{"formula": "the gas-phase dissociative electron attachment e⁻ + ClF3 → ClF2 + F⁻", "xc": "ωB97M-V//ωB97X-D3(BJ)", "remark": "not checked against measurements", "thermochemical threshold at 0 K [eV]": -1.32}
{"formula": "one fluorine atom incorporated on the ruthenium sublattice of RuAl at 4.3 Å below the aluminum-terminated (100) face", "case": "fluorine relaxes away from the ideal site", "xc": "BEEF-vdW on rescaled rev-vdW-DF2 geometries", "remark": "the same calculation in rev-vdW-DF2 missed its lab check on pure metals", "substitutional formation energy E_f (μ_F from gaseous HF minus 1/2 H2, μ_Ru from bulk solid Ru) [eV]": 2.33}
{"formula": "O-site vacancy in 3:1 In:Ga amorphous oxide (cation atomic ratio)", "xc": "HSE06 hybrid DFT", "remark": "a learned potential made the glass; not checked against measurements", "site-to-site standard deviation of the minimum single-hop vacancy migration barrier, q = +2 [eV]": 0.22}
{"formula": "an isolated pair of neutral Sc and W atoms", "case": "lowest electronic state found, classical scattering by the repulsive part of the potential, by centre-of-mass energy", "xc": "scalar-relativistic MP2", "remark": "not checked against measurements; less sure, as one determinant describes the pair poorly; far from CCSD(T), as second order isn't enough", "diffusion cross section at 100 eV [Å²]": 4.00, "diffusion cross section at 300 eV [Å²]": 2.59, "diffusion cross section at 1000 eV [Å²]": 1.47, "diffusion cross section at 3000 eV [Å²]": 0.778}
{"formula": "Al2O3 (amorphous, 7.2 surface OH per nm²)", "case": "C atom (bonded to H, 2 C and Ru; one of 5 alike) of intact adsorbed RuCpEt(CO)2, surface coverage 0.90 nm⁻²", "xc": "HSE06 ΔSCF on r2SCAN+rVV10 geometries", "remark": "not checked against measurements; one small patch, and a learned potential made the glass; the surface is metastable, as it has a lower form", "core-level C 1s binding-energy shift (relative to C bonded to H, 2 C and Ru in gaseous RuCpEt(CO)2) [eV]": -0.50}
{"formula": "an O vacancy in amorphous Ga-Zn oxide (Ga:Zn = 2:1)", "case": "168-atom sample no. 6, Fermi level at the conduction band minimum, against ½O2", "xc": "r2SCAN meta-GGA", "remark": "a learned potential made the glass; not checked against measurements", "min. E_f over sites (charge state +2) [eV]": 3.57}
{"formula": "aqueous [MoO2Cl(OH)2]²⁻", "case": "trigonal bipyramidal, doublet", "xc": "ωB97M-V/SMD//B3LYP-D4 with no outer waters", "Wiberg bond order of the Mo–Cl bond": 0.36, "minimum Wiberg index of the Mo=O bonds": 1.47, "maximum molybdenum–oxo bond order (Wiberg)": 1.48, "Wiberg index for the molybdenum–hydroxide bond": 0.59}
{"formula": "clean TiN(100) surface", "case": "reaction MoCl5 → MoCl4* + Cl* at a full inhibitor layer of bis(dimethylamino)dimethylsilane (bound by SiMe2(NMe2)2 → SiC4H12N* + C2H6N*; 1.1 per nm²), 1.78 nm² of surface per supercell", "xc": "rev-vdW-DF2//r2SCAN+rVV10", "remark": "not checked against measurements; other bonds change too", "reaction energy to the adsorbed products, relative to the separated reactants [eV]": -3.74}
{"formula": "cleavage of the W–O bond by aqueous F⁻ in the WO2(OH)-OWO2OH cluster model of WO3", "case": "with 3 extra explicit water molecules and 1 M etchant, route where the new group first attaches to the metal", "xc": "r2SCAN-D4/SMD//B3LYP-D4", "remark": "this method missed its lab check; includes the metal's uptake of water; the metal may hold too few waters; forms with a further bridge, which can be much lower, were left out", "relative free energy of the product complex (PC) at 25 °C, with the sum of the isolated reactants set to zero [kJ/mol]": -54.8}
{"formula": "gaseous ZrF4", "case": "name: zirconium tetrafluoride", "xc": "ωB97X-D3(BJ)", "net Hirshfeld charge on the Zr atom [e]": 1.06, "Hirshfeld net atomic charge on each fluorine [e]": -0.27}
{"formula": "gas-phase reaction PtCl2(tmeda) → PtCl2 + tmeda", "case": "tmeda: tetramethylethylenediamine", "xc": "ωB97M-V//PBE0-D3(BJ)", "remark": "not checked against measurements; spin-orbit coupling is treated only roughly", "BDE at 298 K [kJ/mol]": 316.5, "Gibbs free energy of reaction at 298 K and 1 bar [kJ/mol]": 257, "Gibbs free energy of reaction at 500 K and 1 bar [kJ/mol]": 217, "Gibbs free energy of reaction at 700 K and 1 bar [kJ/mol]": 179}
{"formula": "Mg at the fcc Ir Σ5 (210)[001] symmetric tilt GB", "case": "substitutional at the most compressed Ir site, one solute per 0.83 nm²", "xc": "r2SCAN meta-GGA", "remark": "this method missed its lab check", "solute segregation energy, referenced to a substitutional site in bulk Ir (negative values favour segregation) [eV]": -0.06}
{"formula": "gaseous SnCl3(acac)", "case": "name: (acetylacetonato)trichlorotin", "xc": "ωB97X-D3(BJ)", "θ_min(Cl–Sn–O) [degrees]": 85, "widest Cl–Sn–O angle [degrees]": 170, "angle subtended at Sn by two O atoms [degrees]": 83}
{"formula": "H interstitial defect in amorphous InGaZnO4, cooling rate = 3 K/ps", "case": "charge -1, hydroxyl O bonded to Ga at 1.96 and 2.00 Å, next O at 2.19 Å from H", "xc": "r2SCAN meta-GGA", "remark": "a learned potential made the glass; this method's wavenumbers just missed their lab check", "O-H stretching vibration wavenumber without anharmonic correction [cm⁻¹]": 3615, "r(O–H) [Å]": 0.971, "Bader charge on H [e]": 0.58}
{"formula": "gas-phase silylation Ta((CH3)3CN)(N(CH3)2)3 + SiH4 → Ta((CH3)3CN)(N(CH3)2)2(SiH3) + HN(CH3)2", "xc": "transition-state theory with Eckart tunneling on PW6B95-D3(BJ)//ωB97X-D3(BJ)", "remark": "not checked against measurements", "log10 rate constant (cm3 molecule-1 s-1, 100 °C, high-P limit)": -29.7, "log10 rate constant (cm3 molecule-1 s-1, 200 °C, high-P limit)": -26.1, "log10 rate constant (cm3 molecule-1 s-1, 300 °C, high-P limit)": -23.7, "log10 rate constant (cm3 molecule-1 s-1, 400 °C, high-P limit)": -21.9}
{"formula": "bare Mo(110) surface", "case": "reaction HfCp(NMe2)3 → C11H22HfN3* + H* (by C-H scission; HfCp(NMe2)3 = (cyclopentadienyl)tris(dimethylamido)hafnium), lateral cell area 1.12 nm², under 10 Pa of gas", "xc": "transition-state theory on rev-vdW-DF2//r2SCAN+rVV10", "remark": "this method missed its lab check on sticking probabilities; crowded by its periodic images", "Arrhenius activation energy for reaction from the adsorbed state (250 °C) [eV]": 0.27, "lg(k/s⁻¹) for the reaction starting from the adsorbed state, 250 °C": 10.3, "base-10 logarithm of the reverse rate coefficient in s⁻¹ at 250 °C": 2.6, "log10 of the reaction probability at 250 °C": 0.0}
{"formula": "In-Zn-O in the amorphous phase (In:Zn at. ratio 1:3)", "case": "In atom (bonded to 5 O; 3.01 Å from the defect) at interstitial H (charge -1; as a hydroxyl; nearest metals Zn at 2.3 Å, Zn at 2.4 Å, In at 2.7 Å, Zn at 2.7 Å and Zn at 2.8 Å)", "xc": "LAK on r2SCAN geometries", "remark": "such values missed their lab check, which had only other elements; a learned potential made the glass; it may ionize in a larger cell; metals trap two of the electrons, and in HSE06 such forms are almost never as stable as charge +1", "QCC C_Q for In-115 [MHz]": -95}
{"formula": "amorphous Si3N4 with 4.3×10¹⁴ cm⁻² NH2 and 4.3×10¹⁴ cm⁻² NH", "case": "MoCl5 adsorbed on a full inhibitor layer of octylphosphonic acid (bound by OctPO3H2 + NH2* → PC8H18O3* + NH3; 4.3 per nm²), lateral cell area 1.16 nm², under 10 Pa of gas", "xc": "transition-state theory on rev-vdW-DF2//r2SCAN+rVV10", "remark": "not checked against measurements; one patch of a glass that a learned potential made; the slab has a lower form; with estimated vibrations", "log₁₀ of the equilibrium fractional surface coverage of the undissociated molecule at 400 °C, reactions excluded": -10.2}
{"formula": "gaseous CH3CO", "case": "name: acetyl radical", "xc": "ωB97M-V//ωB97X-D3(BJ)", "energy change of the cation on relaxation from the neutral geometry [eV]": -1.55}
{"formula": "amorphous In-Ga-Zn oxide (In:Ga:Zn = 1:3:6)", "case": "O atom (bonded to 2 In, 1 Ga and 1 Zn; 3.03 Å from the defect) at an O vacancy holding one H (charge +1; as H on metal; the missing O was bonded to 1 In, 2 Ga and 1 Zn; nearest metals Ga at 1.8 Å, Zn at 1.9 Å, In at 2.6 Å, Ga at 2.9 Å and Ga at 3.3 Å)", "xc": "r2SCAN meta-GGA", "remark": "such values missed their lab check; a learned potential made the glass; includes a lasting rearrangement of the glass; the sign means little, as η is near 1", "NQCC C_Q for ¹⁷O [MHz]": 4.17, "EFG tensor asymmetry": 0.97}
{"formula": "dimerized Ge(100)-(2×1) with one terminal Ge-H bond per dimer atom", "case": "etch step (*Ge)2(*GeH)GeF + HF(g) → (*Ge)(*GeH)GeF2 + *GeH (HF breaking the Ge-Ge back bond), simulation box with 1.28 nm² in-plane area", "xc": "RPBE//r2SCAN+rVV10", "remark": "not checked against measurements", "adsorption energy ΔE_ads of the unreacted species (more negative = more strongly bound) [eV]": -0.20, "product energy minus the sum of the isolated reactant energies [eV]": 0.43}
{"formula": "substitutional F at the O site in an amorphous ZrO2 stack between TiN(001) electrodes with 5.2 extra O/nm²", "case": "mixed Ti/Zr site (1 Ti, 2 Zr), 1.9 Å from the electrode's outermost plane at interface 1, 8.6×10¹³ cm⁻²", "xc": "r2SCAN meta-GGA", "remark": "one site in one model", "electron transfer to the electrode from the defect (QTAIM/Bader), number of electrons": 0.34, "d(F–Ti), shortest bond of the F atom [Å]": 2.1, "fluorine Bader charge [e]": -0.80}
{"formula": "the reaction NbH2Cp2* → NbHCp2* + H* on Si-terminated NbSi2(10-12)", "xc": "harmonic transition-state theory on rev-vdW-DF2", "remark": "this method missed its lab check on barriers", "log₁₀ of the forward rate constant kf (s⁻¹) at 200 °C": 8.8, "log₁₀ of the forward rate constant kf (s⁻¹) at 300 °C": 9.6, "log₁₀ of the forward rate constant kf (s⁻¹) at 400 °C": 10.2, "log10 kb (s⁻¹ per site, unit coverages) at 300 °C": 9.0}
{"formula": "2H-WSe2", "case": "N–vacancy defect pair (N_Se–V_Se), 2H polytype, at the measured lattice, charge -1, atom: N with 3 W at 1.99 to 2.05 Å, part of the defect", "xc": "PBEsol ΔSCF on r2SCAN geometries", "remark": "such values missed their lab check; the ground state's spin is unsure", "N 1s core-level binding energy shift relative to substitutional N on the Se site in charge state -1 [eV]": 0.12}